Computed values

α-Al2O3, C_O-C_O associate, charge 0, C1 symmetry, atom: one of the defect's two C, with 1 C and 3 Al as neighbours by r2SCAN meta-GGA => Einstein frequency along the stiffest axis (all other atoms fixed) 888 cm⁻¹, single-atom vibrational frequency along the axis of intermediate stiffness with all other atoms frozen 699 cm⁻¹, Einstein wavenumber along the softest principal axis (all other atoms fixed) 625 cm⁻¹